DFT results

Crystal  Case  Theory  Remark  Result
GaEt3 adsorbed on bare hexagonal La2O3(0001)  coverage 0.83 per nm², intact  r2SCAN+rVV10  -  shortest Ga_ads–O_surf bond distance 1.98 Å; largest change in d(Ga–C) from the free to the adsorbed molecule 0.042 Å
GaEt3 adsorbed on amorphous Al2O3 with 7.2 F per nm²  coverage 0.90 per nm², intact  r2SCAN+rVV10  one small patch, and a learned potential made the glass; the surface is metastable, as it has a lower form; a bond of the surface opens  shortest Ga_ads–O_surf bond distance 2.16 Å; shortest C_ads–Al_surf bond distance 2.08 Å; largest change in d(Ga–C) from the free to the adsorbed molecule 0.300 Å; largest change in C-C bond length on adsorption 0.013 Å; largest change in d(C–H) from the free to the adsorbed molecule -0.011 Å